{"compound": "Co2MoAl", "space_group": "Fm-3m, no. 225", "system": "(111) facet", "method": "DFT-r2SCAN", "work function [eV]": 4.53}
{"compound": "WO2", "space_group": "Pbcn", "method": "r2SCAN+U", "magnetic moment [μB/atom]": 0.00}
{"compound": "ScAl6BC6", "space_group": "R-3m, no. 166", "method": "DFT-r2SCAN", "bulk modulus [GPa]": 168}
{"compound": "VO2F (vanadium dioxyfluoride)", "space_group": "Cmcm, no. 63", "method": "r2SCAN+rVV10", "formation energy [eV/atom]": -2.63}
{"compound": "Co7Si18", "space_group": "R-3m, no. 166", "method": "DFT-r2SCAN", "density [g/cm³]": 4.52, "states at Fermi level [per eV per atom]": 0.28}
{"compound": "RuP4O11", "space_group": "P-1, no. 2", "method": "r2SCAN+rVV10", "volume [Å³/atom]": 12.4}
{"compound": "Mn2Pd7I", "space_group": "I4/mmm, no. 139", "method": "DFT-r2SCAN", "formation energy [eV/atom]": -0.32}
{"compound": "LuBiSc2(BO3)4", "space_group": "P1, no. 1", "method": "DFT-r2SCAN", "shear modulus [GPa]": 51, "Young's modulus [GPa]": 135}
{"compound": "SrNd2Ga2O7", "space_group": "P1, no. 1", "system": "(01-1) facet", "method": "DFT-r2SCAN", "surface energy [J/m2]": 1.33}
{"compound": "fergusonite yttrium niobate", "method": "DFT-r2SCAN", "electron self-trapping energy [eV]": 0.65, "depth of the self-trapped electron's level [eV]": 1.61, "depth of the level of an electron self-trapped on Nb [eV]": 1.61}
{"compound": "Ag3VTe4", "space_group": "P-43m, no. 215", "method": "r2SCAN+rVV10", "formation energy [eV/atom]": -0.14}
{"compound": "BiP9", "space_group": "P2_1/m, no. 11", "method": "DFT-r2SCAN", "density [g/cm³]": 3.25, "cohesive energy [eV/atom]": 3.29}